Formula  Symmetry  Method  Dense-line contrast of the mask [%]  Mask ΔBF between two pitches [nm]
Heusler Ru₂TaAl  Fm-3m  Meep, on r2SCAN  91.3  9.5
Fe₂Ir  Cmcm  Meep, on r2SCAN  93.8  11.8
Hf₄ReOsRh₂  P4/mmm  Meep, on r2SCAN  94.1  6.2
Ta₅Sn₂Ge  I4/mcm  Meep, on r2SCAN  96.2  5.3
TaCo4Ga3  R-3m  Meep, on r2SCAN  94.0  6.2
BaOs₂Si₂  Fddd  Meep, on r2SCAN  97.0  5.1
Ir₄Ge₅Te₃  P1  Meep, on r2SCAN  92.5  8.9
YOs₂Ge₂  I4/mmm  Meep, on r2SCAN  97.5  5.2